formula, space group, case, method, remark, result
Ta2IrCo5, Amm2, "-3.6% biaxial strain in the (010) plane, other dimensions held", DFT (PBEsol), -, average nearest-neighbor distance ⟨dNN⟩ 2.432 Å; shortest center-to-vertex distance in the Ta coordination polyhedron 2.439 Å; maximum first-shell bond length around tantalum 2.610 Å
monoclinic In2GaPAs2, Cm, "(001)-plane biaxial strain: +2%, cell clamped out of plane", HSE06+D4, "doubtful: the step to a band edge, which was taken from another method's bands, may not hold here", calculated band gap Eg 0.65 eV